1. amorphous Al2O3 with 7.2 OH per nm², reaction C5H15N2OSi* + H* → C5H16N2OSi at a full inhibitor layer of tris(dimethylamino)(methyl)silane (bound by SiMe(NMe2)3 + H* → SiC5H15N2* + C2H7N; 1.8 per nm²), 1.11 nm² cell: transition-state theory on ωB97M-V//r2SCAN+rVV10 (remark: r2SCAN+rVV10 missed its lab check on layers' densities and losses; one patch of a glass that a learned potential made; the slab has a lower form) Arrhenius activation energy E$_{a}$,f of the forward step, T = 250 °C 0.78 eV, base-10 logarithm of the forward rate constant in s⁻¹ at 250 °C 6.5, log10(k$_{rev}$/s⁻¹) at 250 °C 11.9, k$_{B}$ T² d ln k$_{des}$/dT for the gaseous product at 250 °C 1.21 eV, lg(k$_{des}$/s⁻¹) for gaseous product desorption, T = 250 °C 7.1